DFT results

Crystal & Space group & Theory & Result \\
\hline
AlZnPS & R3m & r2SCAN, static, by perturbation theory & powder d_eff in the static limit 9.71 pm/V; static SHG coefficient d for parallel polarizations in the optimal direction 15.97 pm/V \\
VMoO6H & P1 & r2SCAN, static, by perturbation theory & powder d_eff in the static limit 38.64 pm/V; static SHG coefficient d for parallel polarizations in the optimal direction 77.24 pm/V \\
SnNb2O6 & R3m & r2SCAN, static, by perturbation theory & powder d_eff in the static limit 18.99 pm/V; maximum static SHG coefficient for parallel polarizations 24.79 pm/V \\
VO2F & Cc & r2SCAN, static, by perturbation theory & powder d_eff in the static limit 25.74 pm/V; static SHG coefficient d for parallel polarizations in the optimal direction 39.81 pm/V \\
ferroelectric KH2PO4 & - & r2SCAN, static, by perturbation theory & powder d_eff in the static limit 0.34 pm/V; maximum static SHG coefficient for parallel polarizations 0.56 pm/V \\
NbTaH6As4O18 & P1 & r2SCAN, static, by perturbation theory & powder d_eff in the static limit 2.66 pm/V; static SHG coefficient d for parallel polarizations in the optimal direction 3.53 pm/V \\
Nb7Sr4Na5O24 & R3 & r2SCAN, static, by perturbation theory & powder d_eff in the static limit 7.03 pm/V; static SHG coefficient d for parallel polarizations in the optimal direction 9.06 pm/V \\
TiBeRb2O4 & Cc & r2SCAN, static, by perturbation theory & powder d_eff in the static limit 3.69 pm/V; static SHG coefficient d for parallel polarizations in the optimal direction 5.27 pm/V \\
VLiCs2O4 & Cmc2_1 & r2SCAN, static, by perturbation theory & powder d_eff in the static limit 1.96 pm/V; static SHG coefficient d for parallel polarizations in the optimal direction 3.05 pm/V \\
Ta2H7SiAs3O18 & P1 & r2SCAN, static, by perturbation theory & powder d_eff in the static limit 2.94 pm/V; static SHG coefficient d for parallel polarizations in the optimal direction 5.88 pm/V \\
PON & Cc & PBEsol, static, by perturbation theory & powder d_eff in the static limit 2.91 pm/V; maximum static SHG coefficient for parallel polarizations 5.01 pm/V \\
Si2B3O4N3 & Cm & r2SCAN, static, by perturbation theory & powder d_eff in the static limit 2.68 pm/V; static SHG coefficient d for parallel polarizations in the optimal direction 4.89 pm/V \\
BaTiSi2O7 & P4bm & r2SCAN, static, by perturbation theory & powder d_eff in the static limit 4.74 pm/V; static SHG coefficient d for parallel polarizations in the optimal direction 7.67 pm/V \\
RbTiO2(OH) & Pm & r2SCAN, static, by perturbation theory & powder d_eff in the static limit 6.00 pm/V; static SHG coefficient d for parallel polarizations in the optimal direction 10.25 pm/V \\
KTaO4H2 & Ama2 & r2SCAN, static, by perturbation theory & powder d_eff in the static limit 4.70 pm/V; static SHG coefficient d for parallel polarizations in the optimal direction 7.93 pm/V \\
TiGaLiS4 & I-4 & r2SCAN, static, by perturbation theory & powder d_eff in the static limit 34.35 pm/V; maximum static SHG coefficient for parallel polarizations 46.93 pm/V \\